Computed values

compound & theory & remark & pKa at 25 °C \\
\hline
deprotonation of [TeCl(OH)₃(H₂O)₂] in water to give [TeOCl(OH)₂(H₂O)]⁻, H₂O and H⁺ & r²SCAN-D4/SMD//B3LYP-D4 with 12 explicit outer waters & the same calculation in ωB97M-V/SMD missed its lab check; the method's mean absolute error on like measurements is 2.6 log units & 3.6 \\